GGA-PBEsol run on orthorhombic HfTiRh6In4 (Amm2, #38) finished: density of states within about 0.4 eV of the Fermi energy = 0.477 states/eV per atom
SG4 run on Zn3SnPb2As3Sb3 (Cm) finished: density of states within about 0.4 eV of the Fermi energy = 0.155 states/eV per atom
GGA-PBEsol run on orthorhombic BeZnPb2As4 (Fmm2, #42) finished: density of states within about 0.4 eV of the Fermi energy = 0.137 states/eV per atom
HSE06 hybrid DFT run on cubic PuTl3 (Pm-3m, #221), +4.5% (111) biaxial strain, out-of-plane dimension fixed finished: density of states within about 0.4 eV of the Fermi energy = 0.667 states/eV per atom, strain energy = -78.75 meV/atom, mean in-plane stress σ_∥ (positive = tensile) = 2.703 GPa